Computed values

compound, space group, functional, result, lab value
KTl2PrI6, R3, r2SCAN+rVV10 shifted to the HSE06 gap, real part of the refractive index at 589 nm with the electric field perpendicular to c 2.16; refractive index n_c at 589 nm 2.11, -
orthorhombic LiLuC2N4, "Pbcn, orthorhombic", r2SCAN shifted to the HSE06 gap, "refractive index for 589 nm light polarised parallel to the a-axis 2.44; n (E ∥ b, λ = 589 nm) 1.73; refractive index n_c at 589 nm 1.74", -
monoclinic ordered NbTe0.5S1.5, "Pm, monoclinic", r2SCAN+rVV10 shifted to the HSE06 gap, 589 nm index of refraction with vibration direction nearly normal to (001) 2.73; refractive index at 589 nm in a direction 36° from the b axis 3.08; refractive index n at 36° from [100] (λ = 589 nm) 3.26, -
tetragonal AcLiOBr2, "P4/nmm, tetragonal", r2SCAN shifted to the HSE06 gap, real part of the refractive index at 589 nm with the electric field perpendicular to c 1.94; refractive index n_c at 589 nm 1.91, -
monoclinic NbAcRa2O6, "C2/m, monoclinic", r2SCAN shifted to the HSE06 gap, "n (E ∥ b, λ = 589 nm) 2.09; refractive index n at 15° from [100] (λ = 589 nm) 2.09; n(589 nm) at 20° from c 2.10", -
monoclinic PuCu2Rb2S4, "C2/m, monoclinic", r2SCAN shifted to the HSE06 gap, refractive index for 589 nm light polarised parallel to the a-axis 1.06; n(589 nm) at 22° from c 2.25; refractive index at 589 nm in a direction 14° from the b axis 2.35, -
tetragonal MoZrO4, "I41/amd, tetragonal", r2SCAN+U shifted to the HSE06 gap, real part of the refractive index at 589 nm with the electric field perpendicular to c 2.52; refractive index n_c at 589 nm 2.53, -
monoclinic VPbRbS4, "P21/m, monoclinic", r2SCAN+rVV10 shifted to the HSE06 gap, "589 nm index of refraction with vibration direction nearly normal to (001) 2.60; n (E ∥ b, λ = 589 nm) 2.81; refractive index n at 4° from [100] (λ = 589 nm) 3.01", -
tetragonal CeCdP2O8, "I-4m2, tetragonal", r2SCAN shifted to the HSE06 gap, real part of the refractive index at 589 nm with the electric field perpendicular to c 2.00; refractive index n_c at 589 nm 2.16, -
monoclinic MgRbCsBr4, "P21/m, monoclinic", r2SCAN+rVV10 shifted to the HSE06 gap, "n (E ∥ b, λ = 589 nm) 1.70; refractive index along a* (λ = 589 nm) 1.70; refractive index n_c at 589 nm 1.71", -
monoclinic Ga2NiS4, "C2, monoclinic", r2SCAN shifted to the HSE06 gap, "n (E ∥ b, λ = 589 nm) 2.53; n(589 nm) at 30° from c 2.56; refractive index n at 53° from [100] (λ = 589 nm) 2.70", -
rhombohedral In2Zn2O5, "R3m, rhombohedral", r2SCAN shifted to the HSE06 gap, real part of the refractive index at 589 nm with the electric field perpendicular to c 2.09; refractive index n_c at 589 nm 2.06, "In2Zn2O5 (phase not stated): refractive index 2.4 (film, approximate value)"
monoclinic YRaF5, "C2/c, monoclinic", r2SCAN shifted to the HSE06 gap, "refractive index n at 31° from [100] (λ = 589 nm) 1.55; n(589 nm) at 33° from c 1.56; n (E ∥ b, λ = 589 nm) 1.57", -
C16H8N2, P-1, r2SCAN+rVV10 shifted to the HSE06 gap, refractive index n at 37° from [100] (λ = 589 nm) 1.64; n(589 nm) at 34° from c 2.66; refractive index at 589 nm in a direction 33° from the b axis 3.98, -
BaTa2S6, C2/m, r2SCAN+rVV10 shifted to the HSE06 gap, "589 nm index of refraction with vibration direction nearly normal to (001) 2.96; refractive index n at 7° from [100] (λ = 589 nm) 3.35; n (E ∥ b, λ = 589 nm) 3.48", -
monoclinic HfCu2Ba2S5, "C2/m, monoclinic", r2SCAN shifted to the HSE06 gap, "refractive index n at 5° from [100] (λ = 589 nm) 2.60; n (E ∥ b, λ = 589 nm) 2.84; 589 nm index of refraction with vibration direction nearly normal to (001) 2.87", -